First-principles data

Task: estimate the HSE12 result for MgPb2SnSe4 (010) (space group C2/m, monoclinic) (10.4 Å thick film).
Answer: CBM depth below vacuum 3.9 eV

Task: estimate the r2SCAN meta-GGA result for Ir2InO6 (space group P-31m, trigonal).
Answer: electronic density of states near the Fermi level (within about 0.4 eV) 0.478 states/eV per atom, spin polarization near the Fermi level -45.10 % and largest single-site spin moment (m_max) 0.743 μB